Calculated properties

La8Pd5Au (I-4) | r²SCAN | worst-axis resistivity scaling figure of merit ρ$_0$ × λ 36.7 ×10⁻¹⁶ Ω m²
tetragonal BCaFe$_2$Si$_2$ (P4/mmm) | r²SCAN | worst-axis resistivity scaling figure of merit ρ$_0$ × λ 78.6 ×10⁻¹⁶ Ω m²
monoclinic Ba$_3$Hg$_2$Rh$_2$ (C2/m) | r²SCAN | worst-axis resistivity scaling figure of merit ρ$_0$ × λ 37.5 ×10⁻¹⁶ Ω m²
orthorhombic CaSn$_{16}$Sr$_3$ (Imm2) | r²SCAN | worst-axis resistivity scaling figure of merit ρ$_0$ × λ 19.9 ×10⁻¹⁶ Ω m²
orthorhombic NiScSn$_3$ (Cmmm) | r²SCAN | worst-axis resistivity scaling figure of merit ρ$_0$ × λ 83.8 ×10⁻¹⁶ Ω m²
monoclinic MoRh$_5$V$_6$ (P2/m) | r²SCAN | worst-axis resistivity scaling figure of merit ρ$_0$ × λ 30.8 ×10⁻¹⁶ Ω m²
tetragonal CuMo$_4$Nb$_5$ (P4/mmm) | r²SCAN | worst-axis resistivity scaling figure of merit ρ$_0$ × λ 18.3 ×10⁻¹⁶ Ω m²
tetragonal Al$_3$Ba$_2$MgZn$_4$ (P$\bar{4}$m2) | r²SCAN | worst-axis resistivity scaling figure of merit ρ$_0$ × λ 20.7 ×10⁻¹⁶ Ω m² | transport spin polarisation 8 %
hexagonal Ca$_2$Ni$_6$P$_3$ (P$\bar{6}$2m) | r²SCAN | worst-axis resistivity scaling figure of merit ρ$_0$ × λ 24.2 ×10⁻¹⁶ Ω m²
Sr6Pd3Ga (P21/m) | r²SCAN | worst-axis resistivity scaling figure of merit ρ$_0$ × λ 78.4 ×10⁻¹⁶ Ω m²
LaMg2 (P63/mmc) | r²SCAN | worst-axis resistivity scaling figure of merit ρ$_0$ × λ 27.4 ×10⁻¹⁶ Ω m²
tetragonal CrGaPt$_6$ (P4/mmm) | r²SCAN | worst-axis resistivity scaling figure of merit ρ$_0$ × λ 9.38 ×10⁻¹⁶ Ω m² | transport spin polarisation -4 %
Ca2Ga3Al2 (C2/m) | r²SCAN | worst-axis resistivity scaling figure of merit ρ$_0$ × λ 34.8 ×10⁻¹⁶ Ω m²
AgZnGa (I4mm) | r²SCAN | worst-axis resistivity scaling figure of merit ρ$_0$ × λ 15.1 ×10⁻¹⁶ Ω m²
tetragonal B$_2$Co$_5$Mg$_2$Ti (P4/mbm) | r²SCAN | worst-axis resistivity scaling figure of merit ρ$_0$ × λ 28.6 ×10⁻¹⁶ Ω m²
rhombohedral AuPd$_8$Sn$_6$ (R$\bar{3}$) | r²SCAN | worst-axis resistivity scaling figure of merit ρ$_0$ × λ 14.5 ×10⁻¹⁶ Ω m²